{"compound": "Sb adatom at a close-packed Ag(100) step", "method": "transition-state theory on PBEsol with r2SCAN+rVV10's prefactor", "remark": "the same calculation in r2SCAN+rVV10 missed its lab check on barriers; the prefactor is assumed, and may be tenfold off", "step-down rate per path via exchange with a step-edge atom at 25 °C [s⁻¹]": 510, "step-down rate per path via exchange with a step-edge atom at 100 °C [s⁻¹]": 44000, "step-down rate per path via exchange with a step-edge atom at 250 °C [s⁻¹]": 7.2e+06, "step-down rate per path via exchange with a step-edge atom at 400 °C [s⁻¹]": 1.2e+08}
{"compound": "Mo(C6H6)(ads) on the mixed Mo–Si termination of tetragonal MoSi2(110)", "method": "optB88-vdW//rev-vdW-DF2", "remark": "the same calculation in rev-vdW-DF2 missed its lab check", "ΔEf (vs. Mo(s), CH4(g), H2(g)) [eV]": 5.70}
{"compound": "monoclinic HfO2", "space_group": "P21/c", "system": "Al on Hf's site next to Y on Hf's site, charge -1, spin 1/2, about C1 symmetry, nucleus: Y with 7 O at 2.14 to 2.53 Å, part of the defect, 2.53 Å from the atom with the most spin", "method": "PBEsol on HSE06 geometries", "remark": "this charge is never the stable one; the isotropic part lacks core polarization", "isotropic hyperfine constant a of yttrium-89 [MHz]": -9.51, "Y-89 axial HFCC b (A∥ = a_iso + 2b) [MHz]": -2.20}
{"compound": "monoclinic ZrO2", "space_group": "P21/c, #14", "system": "pair made of a Si dopant on a Zr site and a Si dopant on a Zr site, charge -1, spin 1/2, about C1 symmetry, nucleus: Zr with 7 O at 2.03 to 2.31 Å, 5.79 Å from the atom with the most spin", "method": "DD-PBE0 on HSE06 geometries", "remark": "hardly checked against measurements for such a metal; this charge is never the stable one; much of the isotropic part may be the PAW potential's error; the isotropic part is numerically unsure by about 3 MHz; the orbital term is left out, and may be large; the isotropic part lacks core polarization", "a_iso(⁹¹Zr) [MHz]": -8.66}
{"compound": "(100)-oriented aluminum with 18.9 × 10¹⁴ chlorine atoms/cm² added to its bare surface", "system": "recoil ejection of AlCl2 from the surface, 2.353 eV recoil of AlCl2 as a whole along the outward surface normal, 2 Al-Cl bonds to the surface, Al 1.30 Å below the highest atom, 1.27 nm² cell, 0 K, single trajectory, departing fragment = kicked atoms plus any ligands still attached, minus any atoms that broke away", "method": "r2SCAN molecular dynamics", "remark": "may be off, as the trajectory didn't conserve energy well", "kinetic energy associated with the fragment's normal velocity at 27.34 fs [eV]": 1.71, "kinetic energy associated with the fragment's normal velocity at 58.51 fs [eV]": 0.86, "kinetic energy associated with the fragment's normal velocity at 105.25 fs [eV]": 0.32, "kinetic energy associated with the fragment's normal velocity at 362.38 fs [eV]": 0.03, "kinetic energy associated with the fragment's normal velocity at 557.17 fs [eV]": 0.06, "kinetic energy associated with the fragment's normal velocity at 716.89 fs [eV]": 0.06}
{"compound": "amorphous ternary oxide containing gallium and zinc in a mole ratio of 5 to 1", "system": "O atom (bonded to 3 Ga; 3.82 Å from the defect) at interstitial H (charge -1; as H on metal; nearest metals Zn at 1.6 Å, Ga at 1.7 Å, Ga at 3.0 Å, Ga at 3.1 Å and Ga at 3.6 Å)", "method": "r²SCAN", "remark": "not checked against measurements; a learned potential made the glass; usually not the lowest form at this charge; without the cell's charged background, about 0.2 eV higher per unit of positive charge; with the core hole its sign may differ", "initial-state O 1s core-level binding energy shift relative to the O average in the defect-free film [eV]": 0.63, "initial-state O 1s core-level shift (CLS) from the same atom's binding energy in the pristine structure [eV]": 0.01}
{"compound": "one monolayer of Ge2SSe in the SnS structure type, oriented with Ge,S above and Ge,Se below", "system": "relaxed from a polar initial structure", "method": "GGA-PBEsol", "remark": "not checked against measurements", "a_armchair [angstrom]": 4.065, "unit-cell length along the zig-zag direction [angstrom]": 3.846, "distance between the top and bottom atomic planes [angstrom]": 2.49, "off-center displacement of the metal ions along the armchair axis [angstrom]": 0.308, "in-plane electric polarisation (P_2D) [pC/m]": 330, "ΔV (vacuum above minus vacuum below) [V]": -0.008}
{"compound": "amorphous InGaZnO4 surface with 6.9 OH groups per nm²", "system": "band of the Ga-O stretch of OH bonded to Ga (one mode per cell) at the reacting site before the step O-SiH2(NEt2)* + H2O → O-SiH2(OH)* + HNEt2 (earlier: SiH2(NEt2)2 binds at O-H and loses NEt2 as HNEt2), lateral cell size 1.2 nm²", "method": "r2SCAN+rVV10", "remark": "one small patch, and a learned potential made the glass", "bond length averaged over the stretching bonds [angstrom]": 1.825, "Cartesian spring constant between the bonded atoms along the internuclear axis [eV/Å²]": 16.2}
{"compound": "Rh(100) bearing a Cp adlayer", "system": "simulation cell of 1.16 nm² in the surface plane", "method": "rev-vdW-DF2", "work function of the adsorbate-covered surface at 3.4 per nm² [eV]": 3.75, "Bader net charge per adsorbed species (mean) at 3.4/nm² [e]": -0.33}
{"compound": "monolayer WSe2", "system": "one impact of a neutral 15 eV Ar atom, at normal incidence, lateral offsets 0.51 Å from Se at the top and 1.48 Å from W 1.7 Å down from the top, surface at 0 K, at F_max on the projectile", "method": "r2SCAN+rVV10 on r2SCAN geometries", "remark": "not checked against measurements; one trajectory, not a mean", "potential energy referenced to the undisturbed surface and a distant projectile [eV]": 9.50}
{"compound": "hydroxylated α-Al2O3(0001) (15.3 bridging OH/nm²)", "system": "Zr atom (in ClZr; bonded to Cl, and to 3 O of the surface) of the adsorbed product of the step O-H* + (O)2ZrCl2* → (O)3ZrCl* + HCl (earlier: ZrCl4 binds at O-H and loses Cl as HCl, then the grafted group loses Cl as HCl to another O-H), at a coverage of 0.73/nm²", "method": "HSE06 ΔSCF on r2SCAN+rVV10 geometries", "remark": "its lab check passed, but had no case like this; its calibration, in a metal, may not carry over; the product may have lower forms; less sure for a transition metal in a compound", "Zr 3d5/2 core-level binding energy (CLBE, from the surface's pre-adsorption vacuum level, aligned to one measured peak) [eV]": 185.49}
{"compound": "interstitial W solute atom in hydrogenated amorphous silicon carbonitride SiCN:H (39% H)", "system": "q = +2, EF = Eg/2 above the VBM, average of the lowest-energy sites of all cells", "method": "r²SCAN", "remark": "not checked against measurements; the glass is a bond-switching model; the glass settled further in some cells", "solution energy referenced to bulk W [eV]": 6.02, "solution energy relative to an isolated W atom [eV]": -1.90}
{"compound": "α-quartz SiO2", "system": "Ag dopant on a Si site, charge +1, spin 1, about C1 symmetry, nucleus: O with 1 Si at 1.63 Å and 1 Ag at 1.89 Å, 3.15 Å from the atom with the most spin", "method": "r2SCAN on HSE06 geometries", "remark": "a lower, rearranged state exists; may be spin-contaminated", "nuclear quadrupole coupling constant of ¹⁷O [MHz]": -8.34, "site spin magnetisation (Voronoi-cell integration) [electrons]": 0.079}
{"compound": "GaN", "system": "pair made of a Fe dopant on a Ga site and F at an interstitial site, charge -1, spin 5/2, about Cs symmetry, nucleus: F with 1 Fe at 1.95 Å and 2 Ga at 1.99 Å, part of the defect, 1.95 Å from the atom with the most spin", "method": "HSE", "remark": "in a test radical the isotropic part was over 25% off the all-electron value", "¹⁹F isotropic hfc constant [MHz]": 71.8, "anisotropic ¹⁹F hyperfine constant b (A∥ = a + 2b) [MHz]": 27.9}
{"compound": "Si", "system": "pair made of Pt on a lattice site and Te on a lattice site, charge +1, spin 1/2, about Cs symmetry, nucleus: Si with 3 Si at 2.32 to 2.36 Å and 1 Pt at 2.33 Å, 2.33 Å from the atom with the most spin", "method": "DD-PBE0 on HSE06 geometries", "site spin magnetisation (Voronoi-cell integration) [electrons]": 0.183}
{"compound": "non-crystalline In–Ga–Zn oxide with [In]:[Ga]:[Zn] = 1:3:6", "system": "O atom (bonded to 1 In, 1 Ga and 2 Zn at 1.92 to 2.25 Å), quenched, defect-free, sample ID 6", "method": "LAK on r2SCAN geometries", "remark": "such values missed their lab check; a learned potential made the glass; the sign means little, as η is near 1", "¹⁷O quadrupolar coupling constant C_Q [MHz]": 2.30}
{"compound": "4H-SiC(000-1), with one H on each top C atom", "system": "etch step (*Si)3CH + F2(g) → (*Si)2CHF + *SiF (F2 breaking the C-Si back bond), 0.98 nm² cell", "method": "r2SCAN+rVV10", "remark": "on the hexagonally stacked one of this polytype's two terraces", "ZPE correction to ΔE_rxn (product relative to separated reactants) [eV]": 0.08}
{"compound": "AlN", "system": "pair made of a Si dopant on an Al site and an Y dopant on an Al site, charge 0, spin 1/2, about C1 symmetry, nucleus: Si with 4 N at 1.76 to 1.87 Å, part of the defect and with the most spin", "method": "HSE", "site spin magnetisation (Voronoi-cell integration) [electrons]": 0.239, "s-orbital spin population in the atom's PAW sphere [electrons]": 0.010, "spin-up minus spin-down p occupation in the atom's PAW sphere [electrons]": 0.046, "d-projected spin magnetization within the atom's PAW sphere [electrons]": 0.028}
{"compound": "Cu", "space_group": "Fm-3m", "system": "Os on Cu's site at the 1/2⟨110⟩ 60° dislocation, Burgers vector 1/2⟨110⟩, line along ⟨110⟩, glide plane (111), one defect per 7.6 Å of line", "method": "GGA-PBEsol", "Os nearest-neighbour distance at the dislocation core [angstrom]": 2.49, "net charge of Os at the dislocation core from Löwdin population analysis [e]": -0.56, "distance of the lowest-energy site from the dislocation core centre [angstrom]": 3.5, "excess Voronoi volume of its most stable site in the clean dislocation core [%]": 5.9}
{"compound": "product complex of the gas-phase protolysis Rh(cod)Cp + HBr → Rh(cod)Br + CpH", "system": "singlet; cod: 1,5-cyclooctadiene", "method": "ωB97M-V//ωB97X-D3(BJ)", "remark": "not checked against measurements", "enthalpy relative to the separated reactants at 298 K [kJ/mol]": -22.1}
{"compound": "single C atom adsorbed on monolayer 1T-HfS2", "method": "r2SCAN+rVV10", "nearest S neighbor distance in the transition-state geometry of the most favorable hop [angstrom]": 1.74, "height above the topmost atom of the clean surface at the saddle point of the lowest-barrier hop [angstrom]": 1.68, "q_Bader(TS), lowest-barrier hop [e]": -0.18, "adatom spin moment magnitude (Hirshfeld) at the lowest-barrier hopping saddle point [μB]": 1.22}
{"compound": "reaction TiF4* + SiCl3* → TiF3* + SiCl3F* on Si/Ti-terminated C54-TiSi2(131) (axes a < b < c)", "method": "optB88-vdW//rev-vdW-DF2", "remark": "the same calculation in rev-vdW-DF2 missed its lab check; further bonds break past the saddle", "reaction barrier referenced to the separately adsorbed reactants [eV]": 1.35}
{"compound": "transfer of one hydrogen atom from CH3OH* to the surface, leaving CH2OH*, on Ru(10-15) initially covered with 1.8 EtCp groups/nm²", "system": "simulation cell of 1.69 nm² in the surface plane", "method": "harmonic transition-state theory on r2SCAN+rVV10//rev-vdW-DF2", "remark": "the same calculation in rev-vdW-DF2 missed its lab check on clean surfaces' barriers; any barrier to entering the layer is left out", "log10(reaction probability per collision from the gas) at 300 °C, site blocking by the layer ignored": -0.4}
{"compound": "first transition state in the aqueous acid hydrolysis of the Si-O bond of Si(OH)2F-OSi(OH)3 (a cluster model of SiO2) with H3O⁺", "system": "no further explicit waters, etchant at 1 mol/L, associative path; at this point: Si-O forms and H transfer", "method": "ωB97M-V/SMD//B3LYP-D4", "Wiberg bond order (WBO) of the silicon–oxygen bond to the leaving group": 0.51, "q_IAO(central Si) [e]": 2.00, "intrinsic atomic orbital (IAO) charge of the departing oxygen [e]": -0.81, "Wiberg bond index (WBI) for the incipient Si–O bond": 0.22}
{"compound": "amorphous Ga-Zn oxide (Ga:Zn = 1:1)", "system": "Zn atom (bonded to 4 O at 1.95 to 2.03 Å), defect-free, quenched sample 5", "method": "r2SCAN with semicore states", "remark": "such values missed their lab check; a learned potential made the glass", "⁶⁷Zn quadrupolar coupling constant C_Q [MHz]": 21.8}
{"compound": "adsorbate-free Mo(110)", "system": "band of the symmetric N-C stretch of CH3 bonded to N (one mode per cell) at the reacting site after the step SiMe3(NMe2) → SiMe3* + NMe2*, lateral cell size 1.1 nm²", "method": "GGA-PBEsol", "remark": "not checked against measurements; the product may have lower forms", "absolute IR intensity A per cell (E-field perpendicular to the surface) [km/mol]": 4.8}
{"compound": "CH2CCHC adsorbed on Ir(111) with an C precoverage of 3.9 nm⁻²", "system": "simulation cell of 1.03 nm² in the surface plane", "method": "rev-vdW-DF2", "remark": "the search may have missed a lower arrangement of the layer", "minimum adsorbate–surface C–Ir distance [angstrom]": 1.98, "largest C-C bond length inside the adsorbate [angstrom]": 1.46, "longest C–H bond in the adsorbed species [angstrom]": 1.10}
{"compound": "amorphous Y2O3", "system": "one triplet O2 molecule", "method": "rev-vdW-DF2 on r2SCAN+rVV10 geometries", "remark": "not checked against measurements; a learned potential made the glass; the search can miss sites where the gas takes an electron or reacts; for the intact gas, which may also react with the glass; may be too low, as a cell with no path isn't counted; in some cells the gas reacts beyond the saddle, or the gas is partly an ion, which semilocal DFT favours, or some of the gas's spin passes to the glass, or a lower path may be missing, or counted from a lower form of the glass, or the top is approximate, as no saddle converged, or one of the path's saddles is unconfirmed, so the barrier may be too low, or the barrier is only a lower bound for its path", "3-cell median of the bottleneck energy on the easiest diffusion path through the glass, relative to the most stable site [eV]": 1.99}
{"compound": "InP", "system": "pair made of an O dopant on a P site and an In vacancy, charge -1, spin 1/2, about Cs symmetry, nucleus: O with 3 In at 2.18 Å, part of the defect, 4.82 Å from the atom with the most spin", "method": "r2SCAN on HSE06 geometries", "nuclear quadrupole coupling constant of ¹⁷O [MHz]": 6.84, "site spin magnetisation (Voronoi-cell integration) [electrons]": 0.001}
{"compound": "pristine β-Si3N4(0001)", "system": "surface Si atom (bonded to 3 N, and to C of the adsorbate; 0.2 Å below the adsorbate-free surface's top heavy atom) beside intact adsorbed hexafluorobutadiene, at a coverage of 0.67/nm²", "method": "r2SCAN+rVV10", "remark": "the surface is metastable, as it has a lower form; at best metastable, as a reacted form is lower", "distance from Si to its nearest bonded N neighbour [angstrom]": 1.63, "maximum bond distance r_max(Si–N) [angstrom]": 1.82, "Si(surface)-C(adsorbate) bond distance [angstrom]": 1.96}
{"compound": "aqueous conversion of [Mo(C2H3O2)(OH)3(H2O)2] (distorted octahedral, triplet, ligand bound by 1 carboxyl O) to [Mo(C2H3O2)(OH)3(H2O)] (trigonal bipyramidal, triplet, ligand bound by 1 carboxyl O)", "system": "balanced by liquid water; ligand, in any protonation state: acetate", "method": "r2SCAN-D4/SMD//B3LYP-D4 with no outer waters", "remark": "not checked against measurements", "Gibbs energy change under standard-state conditions at 25 °C [kJ/mol]": 0.5}
{"compound": "Co", "space_group": "P63/mmc", "system": "free-standing 0.79 nm thick (0001) film, 4 atomic layers, with 9.6 Cl atoms/nm² adsorbed in an ordered layer on the top face", "method": "RPBE on rescaled PBEsol geometries", "remark": "a lower magnetic state may have been missed", "highest atom-resolved magnetic moment [μB]": 1.78, "minimum atomic magnetic moment m_min (negative when opposite to the largest moment) [μB]": 0.06, "sum of local magnetic moments per 9-atom cell [μB]": 13.85}